Computed values

Q: What does DFT (PBEsol) give for Mg2Pt3As (R-3m)?
A: The compression modulus is 154 GPa.